First-principles data

Compound  Symmetry  Case  Functional  Remark  Result  experimental value
trigonal ordered Zr0.5Ti0.5Te2  #164  -  r²SCAN+D4  -  elastic shear modulus 19 GPa; elastic modulus 45 GPa  -
orthorhombic BaMgPt2O6  #63  temperature: 300  Boltzmann equation in PET-MAD, on a structure that the potential relaxed and DFT didn't  -  orientationally averaged κph at T = 300 K from the BTE with MLIP force constants 11.85 W m⁻¹ K⁻¹; BTE-calculated κ_latt in the direction of easiest heat flow at 300 K (ML interatomic potential) 16.35 W m⁻¹ K⁻¹; smallest eigenvalue of κ_lat (ML potential, phonon BTE, T = 300 K) 4.18 W m⁻¹ K⁻¹; lattice thermal conductivity anisotropy ratio κ_max/κ_min at 300 K (BTE, machine-learned potential) 3.92; MLIP-BTE average κ_lat at 300 K with no isotope scattering 12.03 W m⁻¹ K⁻¹; mean relative phonon linewidth at 300 K (BTE, machine-learning potential) 0.98 %  -
Be2SeS  I-42d  -  r²SCAN+rVV10  -  magnetization M 0.00 Bohr magnetons per atom  -
HgZn2Se3  Cc  bands: hse06, direction: fastest, kelvin: 300, field: 100, length: 50, deformation: 2  ensemble Monte Carlo (on r²SCAN's valleys corrected by HSE06, with an input set by hand)  with an input chosen by hand  average electron velocity over the first 50 nm at 100 kV/cm 3.96 10⁷ cm/s; MC-simulated electron mobility μn along the applied field 1100 cm²/Vs  -
ilmenite-type ZnGeO3  #148  -  HSE06  -  theoretical VBM–CBM gap 4.42 eV  -
cubic Cs4SnTe4  #218  -  HSE06  -  theoretical VBM–CBM gap 2.53 eV  -
tiemannite (HgSe)  -  -  r2SCAN  -  E_form -0.26 eV atom⁻¹  formation enthalpy = -10.4 kcal/mol (298 K)
cubic Rb3Ba4AgHf4Nb4O24  #215  -  HSE06  -  theoretical VBM–CBM gap 3.83 eV  -
orthorhombic LiBe2GaSe4  #31  -  DD-RSH-CAM with spin-orbit coupling  -  theoretical DD-RSH-CAM minimum direct gap minus fundamental gap 0.41 eV  -
hexagonal CuCrS2  #186  double counting: following, bands: r2scan, kelvin: 600, wavelength: 633  r²SCAN+DMFT at 600 K with no U on the anions  -  reflectance at a wavelength of 633 nm from dynamical mean-field theory 43 %; α(633 nm) from DMFT 35.5 per μm; threshold energy hν for an absorption coefficient of 5 per μm (insulator, DMFT) 1.1 eV; DMFT solar absorptance of an insulating film 200 nm thick 82 %  -
Y4As3Se  Pm-3m  -  r²SCAN+rVV10  -  E_form -1.94 eV atom⁻¹  -
hexagonal Li3Rh2  #194  -  r2SCAN  -  ρ 5.42 g/cm^3; E_compound − E_competing phases 51 meV/atom; cohesive energy (E_coh) 3.26 eV atom⁻¹; Fermi-level density of states 0.54 per eV per atom  -
GaSn2Ge2  I-4  -  r²SCAN+rVV10  -  mean atomic volume 21.8 Å^3/atom  -
tetragonal Zr2Co2SnTe  #115  temperature: 300  r²SCAN+rVV10  -  LTC in the direction of easiest heat flow at 300 K from the phonon Boltzmann equation at the r2SCAN level 20.81 W m⁻¹ K⁻¹; mean κ_lat at 300 K with no phonon–isotope scattering (r2SCAN phonon BTE) 22.06 W m⁻¹ K⁻¹; proportion of heat-carrying phonon scattering due to four-phonon interactions in an r2SCAN BTE calculation at 300 K 4.4 %; κ-weighted median phonon MFP (r2SCAN, BTE, 300 K) 38.4 nm; a-axis lattice thermal conductivity at 300 K (r2SCAN, phonon BTE) 20.36 W m⁻¹ K⁻¹; lattice thermal cond. κ_latt ∥ b (T = 300 K, r2SCAN, Boltzmann eq.) 20.36 W m⁻¹ K⁻¹  -
tetragonal Cu2AuTaTe4  #111  temperature: 300  Boltzmann equation in PET-MAD, on a structure that the potential relaxed and DFT didn't  -  orientationally averaged κph at T = 300 K from the BTE with MLIP force constants 2.62 W m⁻¹ K⁻¹; BTE-calculated κ_latt in the direction of easiest heat flow at 300 K (ML interatomic potential) 2.64 W m⁻¹ K⁻¹; smallest eigenvalue of κ_lat (ML potential, phonon BTE, T = 300 K) 2.60 W m⁻¹ K⁻¹; lattice thermal conductivity anisotropy ratio κ_max/κ_min at 300 K (BTE, machine-learned potential) 1.02; MLIP-BTE average κ_lat at 300 K with no isotope scattering 2.63 W m⁻¹ K⁻¹; mean relative phonon linewidth at 300 K (BTE, machine-learning potential) 2.31 %  -
Ti2O3  Pca21  -  r²SCAN+U  the magnetic order is undecided  magnetization M 0.00 Bohr magnetons per atom  -